Formula; Symmetry; System; observed; Method; Remark; Electron affinity [eV]
Sb2S3; R-3m; 2D slab, 2L; -; rev-vdW-DF2; -; 5.4
InBr3; C2/m; sheet, 1 layer; -; GGA-PBE; -; 4.2
NaBiO2; P21/m; (001) surface, 6.5 Å film; -; r²SCAN; doubtful: the cells may differ in a second way, such as a distortion that only some of them made, so their differences needn't come from the stated change; 1.8
LiSi2N3(1 1 0) surface; Cmc21; d_slab = 4.6 Å; -; r²SCAN; -; 1.6
β-Si3N4(0001) surface; P63/m; d_slab = 7.3 Å; Si3N4 (amorphous): electron affinity = 2 eV; PBE+D3(BJ); -; 3.9
CdO; F-43m; (110) surface, 10.9 Å film; -; GGA-PBE; -; 5.2
GeSb2SeTe3; -; 2D slab; -; PBE+D2; doubtful; 4.0
K3P(0001) surface; P63/mmc; d_slab = 15.2 Å; -; GGA-PBEsol; -; 1.9
AgP2(0 0 1) surface; P21/c; d_slab = 10.7 Å; -; GGA-PBEsol; -; 5.1
PtZrS2Se2; Pm; 2D slab, 2L; -; PBE+D3(BJ); doubtful; 4.7
Zn5S4Se(11-20) surface; R3m; d_slab = 3.9 Å; -; GGA-PBE; -; 3.3
Al2NP(11-20) surface; P3m1; d_slab = 5.2 Å; -; GGA-PBE; -; 4.0